First-principles data

## Cmcm BaPd(010) on P63/mmc WS2(0001)
r2SCAN+rVV10 results
remark: this method failed a lab check: work of separation
separation work: 0.655 J/m^2

## HfRu(110)/Sc2Te3(001) stack
r2SCAN+rVV10 results
shortest interfacial contact distance: 2.73 Å
interfacial dipole shift: -0.256 eV

## CaCd2P2(10-11)/ScAlN2(110) [wurtzite (10-10)] stack
r2SCAN+rVV10 results
separation work: 1.10 J/m^2
shortest interfacial contact distance: 2.22 Å
interfacial dipole shift: 0.763 eV

## amorphous Ga2Zr2O7 on 4H-SiC
dielectric-dependent PBE0 results
remark: a learned potential made the glass
theoretical insulator bandgap Eg: 5.65 eV

## MgO(100)/hexagonal CdSe(10-10) stack
r2SCAN+rVV10 results
separation work: 0.353 J/m^2
shortest interfacial contact distance: 2.33 Å
interfacial dipole shift: -1.14 eV

## cubic LaAlO3(110)/GdScO3(100) stack
r2SCAN+rVV10 results
separation work: 3.35 J/m^2
shortest interfacial contact distance: 1.91 Å
interfacial dipole shift: 0.223 eV

## Ge4As2Te7(0001)/GaAs(110) heterojunction, fit 3
r2SCAN+rVV10 with HSE06 band edges results
valence band discontinuity ΔEv (positive if higher in Ge4As2Te7): 0.495 eV

## TaP(101)/BeTe(100) stack, fit 2
r2SCAN+rVV10 results
shortest interfacial contact distance: 2.00 Å
interfacial dipole shift: -1.00 eV

## I41/a BaMoO4(001) on Pm-3m SrTiO3(100)
r2SCAN+rVV10 results
separation work: 1.19 J/m^2
shortest interfacial contact distance: 2.16 Å
interfacial dipole shift: -0.515 eV

## Cmcm YSi(001) on Cmcm Ca3VN3(001)
r2SCAN+rVV10 results
remark: this method failed a lab check: work of separation
separation work: 1.42 J/m^2

## Sr2TiO4(001)/Cu2WS4(001) stack
r2SCAN+rVV10 results
separation work: 0.327 J/m^2
shortest interfacial contact distance: 3.24 Å
interfacial dipole shift: -0.191 eV

## hexagonal MoTe2(0001)/KN3(100) heterojunction
r2SCAN+rVV10 with HSE06 band edges results
valence band discontinuity ΔEv (positive if higher in MoTe2): 1.19 eV
conduction band discontinuity ΔEc (positive if higher in MoTe2): -3.12 eV